Al7Ir4Ca3 (C2/m) was studied in DFT-r2SCAN, where its unscreened Drude ħω_p equals 3.78 eV, its minimum principal-axis bare plasma energy ħω_p,min equals 2.88 eV, its ħω of the lowest plasmon equals 15.97 eV, its localised surface plasmon Q factor (−ε1/ε2) for 633 nm light equals 0.37, its solar absorptance of an opaque sample equals 37 % and its visible transmittance T_vis at a film thickness of 10 nm equals 27 %.

Al2AuPd8 (Immm) was studied in DFT-r2SCAN, where its unscreened Drude ħω_p equals 4.28 eV, its minimum principal-axis bare plasma energy ħω_p,min equals 4.10 eV, its localised surface plasmon Q factor (−ε1/ε2) for 633 nm light equals 0.40, its solar absorptance of an opaque sample equals 35 %, its visible transmittance T_vis at a film thickness of 10 nm equals 24 % and its width of the photon-energy range with hyperbolic dispersion equals 0.00 eV.

Within DFT-r2SCAN, Ga8CuMg2 (P4/mmm) is found to have an unscreened Drude ħω_p of 8.22 eV, a minimum principal-axis bare plasma energy ħω_p,min of 7.70 eV, a ħω of the lowest plasmon of 13.89 eV, a localised surface plasmon Q factor (−ε1/ε2) for 633 nm light of 1.4, a solar absorptance of an opaque sample of 15 % and a visible transmittance T_vis at a film thickness of 10 nm of 11 %.

Within DFT-r2SCAN, Ni4La3 (Immm) is found to have an unscreened Drude ħω_p of 3.31 eV, a minimum principal-axis bare plasma energy ħω_p,min of 2.46 eV, a ħω of the lowest plasmon of 10.18 eV, a localised surface plasmon Q factor (−ε1/ε2) for 633 nm light of 0.17, a solar absorptance of an opaque sample of 40 % and a visible transmittance T_vis at a film thickness of 10 nm of 20 %.

Ga5Rh2La (Immm) was studied in DFT-r2SCAN, where its unscreened Drude ħω_p equals 4.80 eV, its minimum principal-axis bare plasma energy ħω_p,min equals 3.95 eV, its ħω of the lowest plasmon equals 13.87 eV, its localised surface plasmon Q factor (−ε1/ε2) for 633 nm light equals 0.17, its solar absorptance of an opaque sample equals 40 % and its visible transmittance T_vis at a film thickness of 10 nm equals 27 %.

RuMoV6 (Amm2) was studied in DFT-r2SCAN, where its unscreened Drude ħω_p equals 5.58 eV, its minimum principal-axis bare plasma energy ħω_p,min equals 5.13 eV, its ħω of the lowest plasmon equals 10.78 eV, its localised surface plasmon Q factor (−ε1/ε2) for 633 nm light equals 0.10, its solar absorptance of an opaque sample equals 34 % and its visible transmittance T_vis at a film thickness of 10 nm equals 14 %.

Ga3In3Y2 (Pmmm) was studied in DFT-r2SCAN, where its unscreened Drude ħω_p equals 6.13 eV, its minimum principal-axis bare plasma energy ħω_p,min equals 5.70 eV, its ħω of the lowest plasmon equals 13.08 eV, its localised surface plasmon Q factor (−ε1/ε2) for 633 nm light equals 0.50, its solar absorptance of an opaque sample equals 28 % and its visible transmittance T_vis at a film thickness of 10 nm equals 15 %.

Within DFT-r2SCAN, InMg2La3 (P4/mmm) is found to have an unscreened Drude ħω_p of 2.90 eV, a minimum principal-axis bare plasma energy ħω_p,min of 2.78 eV, a ħω of the lowest plasmon of 10.60 eV, a localised surface plasmon Q factor (−ε1/ε2) for 633 nm light of 0.17, a solar absorptance of an opaque sample of 41 % and a visible transmittance T_vis at a film thickness of 10 nm of 24 %.